Computed values

Li2SrAsH(100) (space group Cmcm, #63), thickness t = 4.2 Å by DFT (PBEsol) → surface energy γ 0.72 J m-2
intermetallic RuCo4Ni(010) (space group Amm2, #38), thickness t = 7.5 Å by hybrid DFT (HSE06) (remark: doubtful: it includes the strain energy of another functional's geometry) → surface energy γ 1.64 J m-2
Cu2SiSe3 (space group Cc), (010) surface, 11.6 Å film by PET-OMat-S (machine-learned potential) → surface energy γ 0.26 J m-2
InGaAsSb (space group P4mm), (110) surface, 8.1 Å film by DFT (PBEsol) → surface energy γ 0.34 J m-2
intermetallic Ba2RhNi(11-20) (space group R3m, #160), thickness t = 8.5 Å by DFT (r2SCAN) → surface energy γ 0.66 J m-2
ordered In0.8Al0.2P(100) (space group I-4m2, #119), thickness t = 4.1 Å by DFT (LDA) → surface energy γ 0.74 J m-2
LaAuS2 (lanthanum gold sulfide) (space group C2/m, #12), (010) facet, thickness t = 11.5 Å by DFT (PBEsol) → surface energy γ 0.52 J m-2
Cs3ClBr2(10-10) (space group P-3m1, #164), thickness t = 17.4 Å by r²SCAN+SOC (remark: doubtful: it includes the strain energy of another functional's geometry) → surface energy γ 0.24 J m-2
intermetallic Mg6PtAg2(10-10) (space group P-3m1, #164), thickness t = 8.1 Å by PET-OMat-S (machine-learned potential) (remark: doubtful: the cells may differ in a second way, such as a distortion that only some of them made, so their differences needn't come from the stated change) → surface energy γ 0.77 J m-2
intermetallic IrCo2Pt(11-20) (space group R-3m, #166), thickness t = 6.6 Å by DFT (r2SCAN) → surface energy γ 2.27 J m-2
MgZn2S3 (magnesium zinc sulfide) (space group Cmc2_1, #36), (100) facet, thickness t = 5.8 Å by DFT (r2SCAN) → surface energy γ 0.52 J m-2
Hf6AgSb2 (hafnium silver antimonide) (space group P-62m, #189), (10-10) facet, thickness t = 20.0 Å by SevenNet-l3i5 (machine-learned potential) → surface energy γ 1.03 J m-2